When PdAu2In4 (space group R-3m) is calculated with DFT-PBEsol, the formation energy is -0.29 eV per atom.
When Cd3 Mg1 S4 (space group P3m1, No. 156) (uniaxial [0001] strain of +3%, laterally clamped) is calculated with PBEsol+D3(BJ), the energy relative to the unstrained cell is 6.065 meV/atom and the uniaxial stress, positive in tension is 2.705 GPa.
When Cd1 Mg1 S1 Te3 Zn2 (space group Pm, No. 6) is calculated with LAK (remark: doubtful: it includes the strain energy of another functional's geometry), the formation energy is -0.79 eV per atom.
We ran PET-OMAD-S (machine-learned potential) on Sn3Si5GeC3 (space group Cm) (-3% biaxial strain in the (001) plane) (remark: without LO-TO splitting) and found that its highest zone-center phonon is 733 cm⁻¹.
When PbSi2Ge3 (space group Imm2) is calculated with PET-OMAD-S (machine-learned potential), the lowest optical phonon at the zone centre (negative if imaginary) is 47.93 cm⁻¹, the mean lattice thermal conductivity at 300 K is 11.95 W/(m K) and the mean lattice thermal conductivity at 300 K with a single isotope of each element is 12.44 W/(m K).
We ran RPA@r2SCAN on C2 Sn1 Zr1 (space group P3m1, No. 156) and found that its formation energy is 0.20 eV per atom.
When Mg3 O4 Zn1 (space group Pmm2, No. 25) (biaxially strained by -1.5% in the (001) plane) is calculated with WC, the volume is 11.2 Å³ per atom.
We ran DFT-r2SCAN on Al5 As1 P4 (space group I-4m2, No. 119) and found that its lowest optical phonon at the zone centre (negative if imaginary) is 92.60 cm⁻¹, its mean lattice thermal conductivity at 300 K is 53.53 W/(m K), its lattice thermal conductivity across the c axis at 300 K is 64.26 W/(m K) and its mean lattice thermal conductivity at 300 K with a single isotope of each element is 53.53 W/(m K).